DFT results

With one-shot HSE06 on r2SCAN+rVV10 orbitals and geometries, we obtain for a free-standing (101) film of 8 cation layers cut from polar orthorhombic (Pca21) HfO2 (polar axis c, at +3% biaxial strain, with 1 × (OH⁻ added on the positive face and H⁺ added on the negative face) per 39 Å² cell) (remark: not checked against measurements; sensitive to the arrangement of H) a change in ionisation energy from the bare film (from the bulk band edge, mean of both faces) of 0.17 eV.
Calculations on an isolated slab with 4 metal-atom layers built from bulk ferroelectric Pca21 Hf0.5Zr0.5O2 in the (111) orientation (polar axis c, Hf and Zr in alternate planes, with 1 × (OH⁻ added on the positive face and H⁺ added on the negative face) per 45 Å² cell) with one-shot HSE06 on r2SCAN+rVV10 orbitals and geometries (remark: not checked against measurements; sensitive to the arrangement of H) yield a change in ionisation energy from the bare film (from the bulk band edge, mean of both faces) of -0.56 eV.